vacancy-ordered double perovskite Rb2SnBr6(111) slab, 19.1 Å thick / r2SCAN (remark: doubtful: it includes the strain energy of another functional's geometry) / E_surf 0.07 J/m^2
Li3SbO4(100) slab [I4/mmm], 10.4 Å thick / r2SCAN / E_surf 0.73 J/m^2
ZrTiSi2 [P21/m], (010) surface, 7.4 Å film / PBE (remark: doubtful: it includes the strain energy of another functional's geometry) / E_surf 1.82 J/m^2
TiRuO4(010) slab [Cmmm], 13.2 Å thick / r²SCAN+rVV10 (remark: doubtful: it includes the strain energy of another functional's geometry) / E_surf 0.91 J/m^2
orthorhombic LiGaS2(100) slab, 9.8 Å thick / MACE-MPA-0 (machine-learned potential) / E_surf 0.48 J/m^2
TaMoN2(10-10) slab [P-3m1], 5.0 Å thick / PET-OMAD-S (machine-learned potential) / E_surf 1.92 J/m^2
HfZrO4(100) slab [Cmmm], 6.8 Å thick / CHGNet 0.3.0 (machine-learned potential) / E_surf 0.70 J/m^2
B33 ZrNi(010) slab, 14.8 Å thick / PET-OMAD-S (machine-learned potential) / E_surf 1.44 J/m^2
Nb2W3Mo2(100) slab [C2/m], 4.9 Å thick / r2SCAN (remark: doubtful: it includes the strain energy of another functional's geometry) / E_surf 3.23 J/m^2
Ba2YNbO6(110) slab [Fm-3m], 8.9 Å thick / PW91 (remark: doubtful: it includes the strain energy of another functional's geometry) / E_surf 1.37 J/m^2
MoAl12(001) slab [Im-3], 3.8 Å thick / PBEsol / E_surf 1.38 J/m^2
NiZrP2(100) slab [P4/nmm], 3.6 Å thick / PBE / E_surf 1.38 J/m^2